{"compound": "LiSnI3", "space_group": "Cmc21", "method": "HSE06+D3", "atomic volume [Å^3/atom]": 34}
{"compound": "MoMnSr₂O₆", "space_group": "I4/mmm", "method": "r2SCAN", "calculated E_gap [eV]": 0.0}
{"compound": "BiSrSe₂F", "space_group": "P2₁/m", "system": "(001)-oriented surface", "method": "r2SCAN+rVV10", "surface energy σ [J m-2]": 0.3}
{"compound": "Al7BN8", "space_group": "Cm", "method": "HSE06", "ρ [g/cm³]": 3.31, "energy relative to the most stable decomposition products [meV atom⁻¹]": 136}
{"compound": "ZnHf₃N", "space_group": "Pm3̄m", "method": "r2SCAN+rVV10", "transport spin polarisation Pt (negative for minority spin) [%]": 0.00, "root-mean-square band velocity at EF [10⁵ m/s]": 4.82, "smallest principal plasma frequency [eV]": 4.03, "ρλ product [10⁻¹⁶ Ω m²]": 14.8, "ρλ along the best axis [10⁻¹⁶ Ω m²]": 14.8, "product of bulk resistivity and mean free path along the least favourable axis [10⁻¹⁶ Ω m²]": 14.8}
{"compound": "AlCdAsSe", "space_group": "Pmm2", "method": "DD-r2SCANH with spin-orbit coupling", "bandgap difference (lowest direct − fundamental, DD-r2SCANH) [eV]": 0.08}
{"compound": "Sn₂Ti₅C₃", "space_group": "R3̄m", "method": "Ziman's formula (on r2SCAN's electron-phonon coupling, with PBEsol's spin-orbit correction)", "phonon-limited TCR at 300 K (r2SCAN, including any SOC correction) [% per K]": 0.433}
{"compound": "MnCuAg₂O₄", "space_group": "C2/m", "system": "temperature: 300, grain: 20", "method": "Boltzmann equation in r2SCAN+U", "remark": "without scattering by spins", "r2SCAN+U BTE lattice thermal conductivity κ_lat at 300 K, averaged over x, y and z [W/m-K]": 17.12, "minimum over directions of the lattice thermal conductivity κl at 300 K from Boltzmann transport using r2SCAN with a Hubbard U correction [W/m-K]": 8.09, "κL,max/κL,min at 300 K from the r²SCAN+U phonon BTE": 2.86, "average κ_lat (r2SCAN+U, 300 K, grain size 20 nm) [W/m-K]": 6.73}
{"compound": "Fe₄DySi₂", "space_group": "Pnnm", "method": "r2SCAN, for the best-conducting or the mean polarisation", "remark": "above a zero of ε1 at 3.10 eV that is too damped to count", "first plasmon energy Ep (best-conducting or mean polarisation) [eV]": 17.82}
{"compound": "GaCo₆Fe₅", "space_group": "Immm", "method": "r2SCAN+DMFT at 600 K with a fixed double counting", "resistivity change with the assumed scattering rate scaled by 0.1 [%]": 5, "paramagnetic-state power factor at 600 K from dynamical mean-field theory [μW/(cm K²)]": 0.8, "paramagnetic DMFT electronic thermal conductivity at 600 K [W/m-K]": 12.4}
{"compound": "10H-SiC", "space_group": "P3m1", "method": "r2SCAN's bands fitted to HSE06's (with spin-orbit coupling)", "SOC-included HSE06 gap of the input bands [eV]": 2.90}
{"compound": "Hg₄Na₆Cs", "space_group": "P4/mmm", "method": "r2SCAN", "minimum ħω_p over polarizations [eV]": 2.45, "Ep,mid/Ep,max of the three principal plasma energies": 0.80, "solar-weighted absorptance of a planar surface [%]": 43, "light transmittance τv of a layer of thickness 10 nm under daylight illumination [%]": 59, "plasmonic quality factor −ε1/ε2 at 350 nm": 0.27, "reflectance at 350 nm [%]": 38}